Computed values

formula	symmetry	system	theory	remark	result
zinc-blende AlAs	-	arsenic vacancy defect, net magnetization 0 μB (q = +3), 1 μB (q = +2)	r²SCAN	one charge is never the lowest (negative U); such values missed their lab check	0 K emission peak width (FWHM) for capture of a CBM electron by the +3 charge state 0.18 eV
C	Fd-3m	Si on C's site next to a vacancy of C, net spin 1 μB at charge +1 and 2 μB at charge 0	HISS	such values missed their lab check	0 K emission peak width (FWHM) for capture of a CBM electron by the +1 charge state 0.27 eV